* Zr3IrNi2Zn3 in P-62m: vdW-DF3-opt1 electronic DOS in a window of about ±0.4 eV centered on the Fermi energy 0.749 states/eV per atom
* YbCuSb in P63/mmc: r²SCAN (remark: doubtful: the average over energy may be far from the value at the Fermi level itself, and can even change the other way) electronic DOS in a window of about ±0.4 eV centered on the Fermi energy 4.267 states/eV per atom
* MgIn4Ga4 in I4/mmm, neutral He interstitial defect, 27-atom simulation cell: HISS (remark: doubtful) electronic DOS in a window of about ±0.4 eV centered on the Fermi energy 0.320 states/eV per atom
* BaMg2Au2 in I4/mmm, Ni substituting for Au, 1 in 10: GGA-PBEsol electronic DOS in a window of about ±0.4 eV centered on the Fermi energy 0.520 states/eV per atom
* Sn2CGe in Pmc21: mBEEF electronic DOS in a window of about ±0.4 eV centered on the Fermi energy 0.082 states/eV per atom
* Y4RuIr2 in R-3m, neutral Y vacancy (7-fold site), 28-atom simulation cell: HSE electronic DOS in a window of about ±0.4 eV centered on the Fermi energy 0.471 states/eV per atom
* ε-FeSi-type NiSi, As on the Ni site, site fraction 1/16: rVV10 electronic DOS in a window of about ±0.4 eV centered on the Fermi energy 0.337 states/eV per atom
* rock-salt ZrC in Fm-3m, Ca substituting for Zr, 1 in 16: HSE electronic DOS in a window of about ±0.4 eV centered on the Fermi energy 0.213 states/eV per atom
* TiMoPd6 in Pmm2, neutral Pd vacancy (site 4 of 4), 32-atom simulation cell: HSE electronic DOS in a window of about ±0.4 eV centered on the Fermi energy 0.514 states/eV per atom
* Pd3Ni5Ge4 in Pm, Zn on the Pd site (site 1 of 3), site fraction 1/6: HSEsol electronic DOS in a window of about ±0.4 eV centered on the Fermi energy 0.300 states/eV per atom
* Pt2Au19Cu14 in P1, two dopants in close proximity: r²SCAN electronic DOS in a window of about ±0.4 eV centered on the Fermi energy 0.296 states/eV per atom, energy of the pair relative to the two isolated defects 0.002 eV
* Rh2CoAl4 in P4/mmm, Ag on the Rh site (site 1 of 2), site fraction 1/8: HSE electronic DOS in a window of about ±0.4 eV centered on the Fermi energy 0.321 states/eV per atom
* layered perovskite Sr2RuO4 in I4/mmm: optB88-vdW electronic DOS in a window of about ±0.4 eV centered on the Fermi energy 0.492 states/eV per atom
* La2PtPd5 in Pbam: BEEF-vdW electronic DOS in a window of about ±0.4 eV centered on the Fermi energy 0.298 states/eV per atom
* NaCl-type InAs, neutral As vacancy, 32-atom simulation cell: HSE electronic DOS in a window of about ±0.4 eV centered on the Fermi energy 0.377 states/eV per atom
* Ta6CoC3S6 in C2/m: r2SCAN+rVV10 electronic DOS in a window of about ±0.4 eV centered on the Fermi energy 0.275 states/eV per atom, spin polarisation in the vicinity of the Fermi level -9.54 %, maximum site-projected spin moment 1.790 Bohr magnetons